{"compound": "hexagonal FrZnAs", "space_group": "P6̄m2", "method": "vdW-DF-cx", "elastic constant C44 [GPa]": 14.14, "Poisson's ratio (Hill average)": 0.236, "longitudinal speed of sound in a polycrystal [km/s]": 3.058, "transverse speed of sound in a polycrystal [km/s]": 1.797, "elastic Debye temperature [K]": 188.9}
{"compound": "orthorhombic Co₃Ni₃Cu₂", "space_group": "Pmm2", "system": "superlattice, 1/1 stacking", "method": "MACE-MPA-0 (machine-learned potential)", "formation energy [eV/atom]": 0.07}
{"compound": "hexagonal FeNiGe₂", "space_group": "P6/mmm", "system": "superlattice, 1/1 stacking", "method": "PBEsol", "calculated band gap [eV]": 0.00}
{"compound": "monoclinic K₂AlInSb₂", "space_group": "Cm", "system": "superlattice, 1/1 stacking", "method": "r2SCAN", "formation energy [eV/atom]": -0.47}
{"compound": "monoclinic KNaIn₂As₂", "space_group": "Cm", "system": "superlattice, 1/1 stacking", "method": "LDA", "remark": "doubtful: it includes the strain energy of another functional's geometry", "formation energy [eV/atom]": -0.41}
{"compound": "tetragonal SnGeO₄", "space_group": "I4̄m2", "method": "SCAN+rVV10", "electron effective mass [m_e]": 0.25}
{"compound": "tetragonal CrMoB", "space_group": "P4/mbm", "system": "superlattice, 1/1 stacking", "method": "MACE-MPA-0 (machine-learned potential)", "volume [Å³/atom]": 10.8}
{"compound": "CuC2N3", "space_group": "Cmcm", "method": "rev-vdW-DF2", "electron effective mass [m_e]": 0.38}
{"compound": "Li2MnBr2Cl2", "space_group": "Pmm2", "system": "2 + 2 superlattice", "method": "PBEsol", "orbital moment of the most magnetic element [μB]": 0.006, "Poisson's ratio (Hill average)": 0.253, "longitudinal speed of sound in a polycrystal [km/s]": 3.566, "transverse speed of sound in a polycrystal [km/s]": 2.051, "elastic Debye temperature [K]": 245.9}
{"compound": "orthorhombic CoZnSn", "space_group": "Amm2", "method": "MACE-MPA-0 (machine-learned potential)", "bulk modulus [GPa]": 104}
{"compound": "trigonal FeNi₂", "space_group": "P3̄m1", "method": "MACE-MPA-0 (machine-learned potential)", "formation energy [eV/atom]": -0.02}
{"compound": "Ta2CoAgCu4", "space_group": "Pmm2", "system": "1 + 1 superlattice", "method": "r2SCAN", "mean distance from Ag to its 12 nearest neighbours [Å]": 2.709}
{"compound": "tetragonal CdHgS₂", "space_group": "P4/mmm", "system": "superlattice, 1/1 stacking", "method": "N12-SX", "calculated band gap [eV]": 0.00}
{"compound": "hexagonal CrMoP₂", "space_group": "P6̄m2", "system": "superlattice, 2/2 stacking", "method": "r2SCAN", "volume [Å³/atom]": 13.3}
{"compound": "rhombohedral Ni₆SiGe", "space_group": "R3̄m", "system": "superlattice, 2/2 stacking", "method": "r2SCAN", "density [g/cm³]": 8.765, "mean distance to the nearest neighbour [Å]": 2.448, "lattice constant a [Å]": 4.952, "lattice constant c [Å]": 24.25, "mean distance from Si to its 12 nearest neighbours [Å]": 2.461, "mean distance from Ge to its 12 nearest neighbours [Å]": 2.490}
{"compound": "hexagonal BaAgSb", "space_group": "P6₃/mmc", "method": "r2SCAN", "shear modulus (Hill average) [GPa]": 28.64, "Young's modulus (Hill average) [GPa]": 70.48, "elastic constant C11 [GPa]": 100.8, "elastic constant C12 [GPa]": 31.68, "elastic constant C13 [GPa]": 22.30, "elastic constant C33 [GPa]": 56.50}
{"compound": "hexagonal VNiGe", "space_group": "P6̄m2", "method": "PET-OMat-S (machine-learned potential)", "formation energy [eV/atom]": -0.27}
{"compound": "tetragonal Fe₄RbKSe₄", "space_group": "P4/nmm", "system": "superlattice, 2/2 stacking", "method": "HSE06", "largest spin moment on one atom [μB]": 3.267}
{"compound": "Cu4TiGeS6", "space_group": "Cm", "method": "PBEsol", "volume [Å³/atom]": 18.0}
{"compound": "hexagonal SnMgSeTe", "space_group": "P6₃mc", "method": "PBEsol", "hole mass (harmonic mean over directions) [m_e]": 0.482}
{"compound": "tetragonal TiAuGeSi", "space_group": "P4/nmm", "method": "r2SCAN", "density of states within about 0.4 eV of the Fermi level [states/eV per atom]": 0.484}
{"compound": "anti-ThCr2Si2-type Gd₂BiO₂", "method": "HSE06", "calculated band gap [eV]": 0.00}
{"compound": "trigonal Pb₂SeS", "space_group": "P3̄m1", "system": "superlattice, 3/3 stacking", "method": "PBEsol", "volume [Å³/atom]": 26.9}
{"compound": "Ag2SiTeSe2", "space_group": "Cmc21", "method": "LDA", "volume [Å³/atom]": 24.9}